{"formula": "hydroxylated monoclinic-phase HfO2 (001), bridging OH density 7.6 per nm²", "case": "ordered monolayer of the silanetriol C18H40O3Si (O-H* + R-Si(OH)3 → O-Si(OH)2R* + H2O, R = octadecyl), 3.79 molecules/nm², 1 per cell", "xc": "rev-vdW-DF2", "remark": "not checked against measurements; the silanes aren't cross-linked", "reaction energy per molecule (from the uncoated surface and the gas, negative if favourable) [eV]": -2.55, "reaction energy per area (from the uncoated surface and the gas, negative if favourable) [eV/nm²]": -9.7}
{"formula": "bare (111)-oriented palladium surface", "case": "ordered monolayer of the carboxylic acid C9H18O2 (R-COOH → RCOO* + ½ H2, R = octyl), 5.09 molecules/nm², 1 per cell", "xc": "rev-vdW-DF2", "remark": "not checked against measurements; r2SCAN+rVV10's magnetism here may be an artefact", "reaction energy per molecule (from the uncoated surface and the gas, negative if favourable) [eV]": -0.85, "reaction energy per area (from the uncoated surface and the gas, negative if favourable) [eV/nm²]": -4.3, "work function of the uncoated surface [eV]": 5.57}
{"formula": "clean GaN(10-10) surface", "case": "ordered monolayer of the carboxylic acid C7HF5O2 (R-COOH → RCOO* + H*, R = pentafluorophenyl, H* on a surface anion), 3.04 molecules/nm², 1 per cell", "xc": "r2SCAN+rVV10 on rev-vdW-DF2 geometries", "remark": "not checked against measurements", "reaction energy per molecule (from the uncoated surface and the gas, negative if favourable) [eV]": -4.19}
{"formula": "bare wurtzite ZnO(10-10)", "case": "ordered monolayer of the carboxylic acid C7H6O2 (R-COOH → RCOO* + H*, R = phenyl, H* on a surface anion), 2.39 molecules per nm², 2 per cell", "xc": "r2SCAN+rVV10 on rev-vdW-DF2 geometries", "remark": "not checked against measurements", "reaction energy per molecule (from the uncoated surface and the gas, negative if favourable) [eV]": -2.86}
{"formula": "bare hexagonal La2O3(0001)", "case": "ordered monolayer of the phosphonic acid C10H6F17O3P (R-PO(OH)2 → RPO3H* + H*, R = 1H,1H,2H,2H-perfluorodecyl, H* on a surface anion), 2.49 molecules per nm², 1 per cell", "xc": "BEEF-vdW on rev-vdW-DF2 geometries", "remark": "not checked against measurements; protons moved, so the layer isn't quite the equation's product; includes a rearrangement of the surface", "reaction energy per molecule (from the uncoated surface and the gas, negative if favourable) [eV]": -3.99}
{"formula": "clean ZrN(100) surface", "case": "ordered monolayer of the phosphonic acid C12H27O3P (R-PO(OH)2 → RPO3H* + ½ H2, R = dodecyl), 4.77 molecules/nm², 1 per cell", "xc": "optB88-vdW on rev-vdW-DF2 geometries", "remark": "not checked against measurements", "reaction energy per molecule (from the uncoated surface and the gas, negative if favourable) [eV]": -5.42}
{"formula": "unpassivated (110) face of rutile-structured TiO2", "case": "ordered monolayer of the carboxylic acid C13H26O2 (R-COOH → RCOO* + H*, R = dodecyl, H* on a surface anion), 5.23 molecules/nm², 2 per cell", "xc": "optB88-vdW on rev-vdW-DF2 geometries", "remark": "not checked against measurements; sensitive to the slab's thickness; not every molecule is bonded to the surface; protons moved, so the layer isn't quite the equation's product", "reaction energy per molecule (from the uncoated surface and the gas, negative if favourable) [eV]": -2.80}
{"formula": "clean RuAl(110) surface", "case": "ordered monolayer of the amine C12H27N (R-NH2 → RNH2*, R = dodecyl), 3.99 molecules/nm², 1 per cell", "xc": "r2SCAN+rVV10 on rev-vdW-DF2 geometries", "remark": "not checked against measurements; r2SCAN+rVV10's magnetism here may be an artefact", "reaction energy per molecule (from the uncoated surface and the gas, negative if favourable) [eV]": -2.10, "work function of the uncoated surface [eV]": 4.81}